Computed values

[r²SCAN+rVV10] BeZnSi₂N₄ (Pc, #7): magnetic moment per atom = 0.00 μB/atom
[HSE06+D3] SbAsS₃ (Pnma, #62): magnetic moment per atom = 0.00 μB/atom
[optB86b-vdW] Y4Se7 (P-42m): magnetic moment per atom = 0.00 μB/atom
[DFT (r2SCAN)] Co₁₆Si₁₅Bi (Fm-3m, #225): magnetic moment per atom = 0.43 μB/atom
[DFT (r2SCAN)] B19′ CuZr: magnetic moment per atom = 0.00 μB/atom
[r²SCAN+U] BaFe2O(PO4)2 (Pnma): magnetic moment per atom = 0.00 μB/atom
[DFT (r2SCAN)] monoclinic double perovskite MnSr₂TeO₆: magnetic moment per atom = 0.00 μB/atom
[DFT (LDA)] Al₂InN₃ (Cmc2₁, #36): magnetic moment per atom = 0.00 μB/atom
[DFT (r2SCAN)] RhErP (Pnma, #62) (remark: 4f moments left out): magnetic moment per atom = 0.00 μB/atom
[DFT (r2SCAN)] Zr2PSe2 (R-3m): magnetic moment per atom = 0.00 μB/atom
[DFT (PBEsol)] InSc₂N (P6₃/mmc, #194): magnetic moment per atom = 0.00 μB/atom
[DFT (r2SCAN)] AuY₂Ge (Amm2, #38): magnetic moment per atom = 0.00 μB/atom
[r²SCAN+rVV10] Ge2SiS6 (Ibam): magnetic moment per atom = 0.00 μB/atom
[DFT (PBEsol)] AlMgSc₃ (Cmcm, #63): magnetic moment per atom = 0.00 μB/atom
[r²SCAN+U+rVV10] Ni5O6 (C2/m) (remark: the magnetic order is undecided): magnetic moment per atom = 0.18 μB/atom
[DFT (PBEsol)] HfGeSe (P4/nmm, #129): magnetic moment per atom = 0.00 μB/atom
[r²SCAN+rVV10] CuTi₃O (Cmcm, #63): magnetic moment per atom = 0.00 μB/atom
[DFT (r2SCAN)] Nb₅Sr₅O₁₇ (Immm, #71): magnetic moment per atom = 0.00 μB/atom
[DFT (r2SCAN)] MnGa35N36 (Cm) (remark: the magnetic order is undecided): magnetic moment per atom = 0.06 μB/atom
[DFT (r2SCAN)] Ta₂CuO₆ (P4₂/mnm, #136): magnetic moment per atom = 0.00 μB/atom
[r²SCAN+rVV10] Cs2WO4 (C2/m): magnetic moment per atom = 0.00 μB/atom
[DFT (r2SCAN)] Al₃Au₂La (C2/m, #12): magnetic moment per atom = 0.00 μB/atom
[r²SCAN+rVV10] Bi₅Sc₆Te (C2/m, #12): magnetic moment per atom = 0.00 μB/atom
[DFT (r2SCAN)] SrB₆ (Pm-3m, #221): magnetic moment per atom = 0.00 μB/atom